First-principles data

With PBEsol, we obtain for Zn3Sb2 (#164) an average volume per atom of 21 Å³/atom. With PBEsol, we obtain for Sr2Ca2Sb2S (I4/mmm) an average volume per atom of 32 Å³/atom. Calculations on Sc8ZrN6 (#148) (at p = 4.5 GPa) with PBEsol yield an average volume per atom of 13 Å³/atom. Calculations on PbIBr2 (#12) with r2SCAN+D3(BJ) yield an average volume per atom of 44 Å³/atom. Calculations on Ca2Ni3 (#164) with r2SCAN yield an average volume per atom of 22 Å³/atom. Calculations on Y6As5S (#12) with PBEsol yield an average volume per atom of 23 Å³/atom. With LDA, we obtain for Sr2TeSe2 (I4/mmm) an average volume per atom of 29 Å³/atom. Calculations on Ge3Si5C8 (#156) with rev-vdW-DF2 yield an average volume per atom of 12 Å³/atom. Calculations on Sr4GaSi3 (#25) (-0.5% axial strain in the [001] direction) with PET-MAD-S 1.6 (machine-learned potential) yield an average volume per atom of 28 Å³/atom. Calculations on AuCuIn (#187) with PBEsol yield an average volume per atom of 17 Å³/atom. Calculations on C14H18Br2At2N2 (P-1) (at 4.5 GPa) with PET-MAD-S 1.6 (machine-learned potential) yield an average volume per atom of 10 Å³/atom. Calculations on UFe4Al (#216) with r2SCAN (remark: doubtful) yield an average volume per atom of 15 Å³/atom.